Crystal  Case  Theory  Remark  Trap energy E_T − E_V for the 0/-2 transition, with E_V of 4H-SiC [eV]  0/-2 charge-transition level with respect to the 4H-SiC CBM, positive below it [eV]  Thermodynamic transition level ε(0/-2) relative to the valence band maximum of amorphous SiO₂ [eV]  E_CBM(a-SiO₂) − ε(0/-2) [eV]  Trap energy E_T − E_V for the -2/-3 transition, with E_V of 4H-SiC [eV]  -2/-3 charge-transition level with respect to the 4H-SiC CBM, positive below it [eV]
interstitial C near the interface of SiO2 on 4H-SiC(1-100)  0.9 Å into the 4H-SiC from interface 1, bonded to 3 C at charge +2, bonded to 3 C + 1 Si at charge -4  HSE  one site in one model; includes a wider rearrangement of the stack; the defect moves or rebonds away from this site; not converged with the cell's size; an unsure charge correction; this method missed its lab check  2.21  0.93  4.36  3.12  2.72  0.42